{"compound": "CoGa2Se4", "space_group": "I-4", "method": "r2SCAN", "calculated electronic band gap [eV]": 1.4}
{"compound": "tetragonal PtTi3O", "space_group": "I4/mcm, no. 140", "method": "r2SCAN", "calculated electronic band gap [eV]": 0.0}
{"compound": "tetragonal BeMgTe2", "space_group": "I-42d, no. 122", "method": "an optimally tuned hybrid with spin-orbit coupling", "calculated electronic band gap [eV]": 3.2}
{"compound": "orthorhombic Hg2SrBaO4", "space_group": "Pnnm, no. 58", "method": "HSE06", "calculated electronic band gap [eV]": 4.0}